DFT results

formula  space group  case  experimental value  functional  remark  surface energy [J/m2]
ZrTa2C3  P-3m1  (10-10) surface, 11.0 Å film  -  r²SCAN  -  3.74
Mg3Zn2CdTe6  P31m  (10-10) surface, 20.1 Å thick film  -  WC  doubtful: it includes the strain energy of another functional's geometry  0.34
GaAlSbBi  R3m  (11-20) surface, 9.0 Å thick film  -  GGA-PBEsol  doubtful: it includes the strain energy of another functional's geometry  0.49
SrAgNiAs2  I-4m2  (100) surface, 6.4 Å film  -  GGA-PBE  doubtful: it includes the strain energy of another functional's geometry  0.69
Hg2STe  R3m  (11-20) surface, 6.6 Å thick film  -  SevenNet-0 (machine-learned potential)  -  0.09
TiMo  Cmmm  (010) surface, 11.6 Å film  -  WC  doubtful: it includes the strain energy of another functional's geometry  2.40
TiNiAl2  I4/mmm  (100) surface, 6.5 Å film  -  DFT-LDA  doubtful: it includes the strain energy of another functional's geometry  1.64
antifluorite Na2S  Fm-3m  (110) surface, 11.6 Å film  -  GGA-PBE  -  0.39
OsS2  Pnnm  (100) surface, 18.0 Å thick film  -  GGA-PBEsol  -  2.35
Fe2PtPd  Pmmm  (110) surface, 8.7 Å thick film  -  EAM (force field)  -  2.00
K  Im-3m  (110) surface, 11.2 Å film  K (Im-3m): mean surface energy = 0.12 J/m²  PET-MAD-S 1.6 (machine-learned potential)  -  0.11
ZnGeAs2  R3m  (11-20) surface, 4.0 Å thick film  -  PET-MAD-S 1.6 (machine-learned potential)  -  0.52
SnS  Pnma  (010) surface, 6.0 Å thick film  -  PET-OMAD-S (machine-learned potential)  -  0.54
tetragonal TlInSe2  I4/mcm  (101) surface, 7.8 Å film  -  MACE-MPA-0 (machine-learned potential)  -  0.32
cubic EuF2  -  (111) surface, 10.0 Å thick film  -  SevenNet-0 (machine-learned potential)  -  0.30
Pt2Si  I4/mmm  (100) surface, 5.9 Å film  -  SevenNet-l3i5 (machine-learned potential)  doubtful  1.19